{"compound": "reaction RuCp2* → Ru(cyclo[CCHCHCHCH])(Cp)* + H* on Ru(0001) precovered with 1.9 (Cp) per nm²", "system": "1.59 nm² cell", "method": "r2SCAN+rVV10//rev-vdW-DF2", "remark": "the same calculation in rev-vdW-DF2 missed its lab check on clean surfaces' barriers; it binds differently on the clean surface; the top lies below the separated reactants or products", "ΔEa,app (covered − clean), with gas-phase reference states [eV]": 0.37}
{"compound": "decomposition of surface-bound MoF₆ to surface-bound MoF₅ and F on Mo(110) with 10.7 coadsorbed NH per nm²", "system": "1.12 nm² cell", "method": "r2SCAN+rVV10//rev-vdW-DF2", "remark": "the same calculation in rev-vdW-DF2 missed its lab check on clean surfaces' barriers; DFT didn't follow the whole path; the clean surface's value is doubtful; it binds differently on the clean surface", "ΔEa,app (covered − clean), with gas-phase reference states [eV]": 0.37}